Simulation summary

Within PBE, Lu [P63/mmc, #194] is found to have a density of electronic states g(E) within roughly 0.2 eV on either side of the Fermi level of 1.733 states/eV per atom and a mean magnitude of the group velocity on the Fermi surface of 2.903 10⁵ m/s.

As measured, unstrained RbCl (NaCl type, Fm-3m) has a band gap of 8.2 eV. RbCl [Pm-3m] (+2.4% uniaxial strain along [110]) was studied in r²SCAN, where its theoretical Eg^dir equals 5.803 eV.

A nanosheet of CrOBr was studied in WC, where its electron affinity (EA) equals 4.61 eV.

Within HSE06, SiC7 [P-43m, #215] is found to have a theoretical Eg^dir of 4.001 eV.

Within r²SCAN+rVV10, CdHgPCl [Pmm2, #25] is found to have a conduction-band effective mass of 0.20 m0.

Sc3Al2N5 [R-3m, #166] (shear strain of +3% between the [1-100] and [0001] directions) was studied in PBEsol, where its theoretical Eg^dir equals 1.337 eV.

Within r²SCAN, Cu2PdSn [P21/m, #11] ((001) in-plane biaxial strain of +0.5%) is found to have a maximum distance from Pd to its first-shell neighbors of 2.891 Å and a strain component in the direction normal to (001) of -0.585 %.

Li2GeWO6 [R-3, #148] ((10-10) in-plane biaxial strain of +2.4%) was studied in PET-OMat-S (machine-learned potential), where its strain-induced change in total energy equals 12.02 meV/atom and its average of the two in-plane principal stresses (tension taken as positive) equals 7.875 GPa.

Within PBE, Zr3Si3N8 [Pm, #6] (remark: doubtful) is found to have a hole eff. mass (directional harmonic avg.) of 1.550 m0.

P2Se3 [P21/c, #14] was studied in PBE+D3(BJ), where its volume equals 24.6 Å³ per atom.

Within PBE, Mg8S7Se [P3m1, #156] is found to have a theoretical Eg^dir of 2.629 eV.

Li2NbBiS6 [R-3] was studied in MACE-MPA-0 (machine-learned potential) (remark: doubtful: it relaxed to a cell whose proportions differ from the given one's by over 8%), where its formation enthalpy equals -0.57 eV per atom.